Calculated properties

At the PET-MAD-S 1.6 (machine-learned potential) level, Cu2Sn2AsBiSb2 (C2, No. 5) shows a bulk modulus of 50 GPa.